Calculated properties

hexagonal intermetallic Hf5NiSn3 (#193) (r²SCAN geometry) was studied in DFT-r2SCAN, where its Sharvin conductance per unit area through the (0001) plane equals 0.636 ×10¹⁵ S/m², its Sharvin conductance per unit area through the (10-10) plane equals 0.325 ×10¹⁵ S/m², its Sharvin conductance per unit area through the (11-20) plane equals 0.327 ×10¹⁵ S/m² and its Sharvin conductance per unit area through the (10-11) plane equals 0.536 ×10¹⁵ S/m².

Within TASK, V_O–2H complex near the interface of a-Al2O3 on a-InGaZn4O7 (a-Al2O3 side of interface 1, d = 0.2 Å) (remark: one site in one model; one charge is only metastable; its depth differs with its charge; the same calculation in HSE06 missed its lab check) is found to have a +2/+1 trap level above the valence band edge of amorphous InGaZn4O7 of 4.12 eV.

Within transition-state theory on rev-vdW-DF2//r2SCAN+rVV10, the reaction AlMe3 → C3H8Al* + H* (by C-H scission; AlMe3 = trimethylaluminium) on clean (110) surface of molybdenum (1.12 nm² supercell, gas pressure 10 Pa) (remark: this method missed its lab check on sticking probabilities; a lower path may exist; a lower, reacted state exists; with estimated vibrations) is found to have an Arrhenius activation energy for reaction from the adsorbed state (250 °C) of 0.46 eV, a log10 of the forward rate constant from the adsorbed state (s⁻¹) at 250 °C of 9.2, a log10(k_−1/s⁻¹) for the reverse step at 250 °C of -1.0 and a log10 of the reaction probability per impingement at T = 250 °C of 0.0.

the transition state of the gas-phase oxygen transfer VOCl3 + CO → VCl3 + CO2 (on the S = 0 spin surface) was studied in ωB97X-D3(BJ) (remark: spin-contaminated), where its d(V–O) of the breaking bond equals 1.67 Å, its order of the breaking vanadium-oxygen bond from Mayer analysis equals 1.40, its forming C–O bond length equals 1.70 Å and its Mayer bond index for the forming C-O bond equals 0.50.

A C atom (bonded to H, N and C, and to Ru of the surface; one of 2 alike) of intact adsorbed imidazole on pristine ruthenium (0001) substrate (adsorbed at a surface density of 0.99 × 10¹⁴ per cm²) was studied in r2SCAN on r2SCAN+rVV10 geometries, where its atoms-in-molecules (AIM) charge on C in the ground state equals 0.28 e, its C Bader charge (core-hole state, incl. hole charge) equals -0.81 e, its increase in the adsorbate's Bader electron population with the core hole (an overestimate of the charge transfer) equals 0.85 and its range of initial-state C 1s core-level shifts among like atoms (max − min) equals 0.12 eV.

the gas-phase reaction Al(EtCp)I2 → Al(EtCp)I + I was studied in a collision-limit estimate on ωB97M(2)//PBE0-D3(BJ) with Lindemann falloff (remark: not checked against measurements), where its upper bound on the rate constant as log10(k/s⁻¹), 300 °C, 100 Pa N2 equals -11.8.

Within DFT-r2SCAN, a Ga atom (with a share of the trapped electrons; neighbours O at 1.90, 1.95 and 1.95 Å; nearest metal In at 2.92 Å; 1.5 Å from the defect) at an O vacancy (charge 0; the missing O was bonded to 1 In, 1 Ga and 2 Zn; nearest metals Ga at 1.5 Å, In at 1.9 Å, Zn at 2.2 Å, Zn at 2.5 Å and In at 3.5 Å) in a-InGaZnO4 (cooling rate 270 K/ps) (remark: not checked against measurements; a learned potential made the glass; with the core hole its sign may differ) is found to have a ΔEB(Ga 1s, initial state) with respect to the pristine-film Ga average of 0.32 eV and a Ga 1s binding energy shift in the initial-state approximation, relative to the same atom without the defect of 0.14 eV.

Within optB88-vdW//rev-vdW-DF2, Ti(CH3)Cl3 adsorbed on Si-terminated C54-TiSi2(111) (remark: the same calculation in rev-vdW-DF2 missed its lab check on binding energies; some starts fell apart, so it may be short-lived) is found to have a Gibbs free energy change on adsorption (harmonic) at 200 °C and 10 Pa of 0.27 eV, a Gibbs free energy change on adsorption (harmonic) at 300 °C and 10 Pa of 0.55 eV and a Gibbs free energy change on adsorption (harmonic) at 400 °C and 10 Pa of 0.82 eV.

A Zn atom (neighbours O at 1.95, 2.05 and 2.15 Å; H at 1.56 Å; nearest metal Ga at 3.05 Å; 1.56 Å from the defect) at an O vacancy holding two H (charge 0; as two H on metals; the missing O was bonded to 2 Ga and 2 Zn; nearest metals Ga at 1.9 Å, Zn at 2.3 Å, Zn at 2.7 Å, Zn at 3.0 Å and Ga at 3.0 Å) in a-Ga-Zn-O (cation ratio Ga:Zn = 1:1) was studied in HSE06 on r2SCAN geometries (remark: such values missed their lab check; a learned potential made the glass), where its zinc-67 quadrupolar coupling C_Q equals 31.5 MHz and its electric field gradient asymmetry parameter equals 0.79.

Within scalar-relativistic PBE0, the Rb–Cd pair (neutral atoms, isolated) (lowest-energy state found, with respect to the isolated atoms) (remark: not checked against measurements) is found to have a pair interaction energy at an interatomic distance of 1.3 Å of 61.91 eV, a pair interaction energy at an interatomic distance of 1.4 Å of 42.87 eV, a pair interaction energy at an interatomic distance of 1.5 Å of 30.09 eV, a pair interaction energy at an interatomic distance of 1.6 Å of 21.41 eV, a pair interaction energy at an interatomic distance of 1.8 Å of 11.36 eV and a pair interaction energy at an interatomic distance of 2 Å of 6.399 eV.

SrPd2As2 (I4/mmm) (r2SCAN structure) was studied in r2SCAN + SOC, where its product of bulk resistivity and electron mean free path for current along a, with constant mean free path equals 17.7 ×10⁻¹⁶ Ω m², its resistivity–mean free path product for transport along c, constant-λ approximation equals 11.3 ×10⁻¹⁶ Ω m² and its ρλ (constant λ, from direction-averaged σ) equals 14.9 ×10⁻¹⁶ Ω m².

acetic acid adsorbed on bare β-Si3N4(0001) (coverage 0.67 per nm², reacted: split into C2H3O (on N and Si) and OH (on Si), 1 C-O bond opened) was studied in RPBE-D3//r2SCAN+rVV10 (remark: not checked against measurements; the surface is metastable, as it has a lower form; other products may be lower), where its energy change on reactive adsorption of the gas-phase molecule (negative if exothermic) equals -5.20 eV.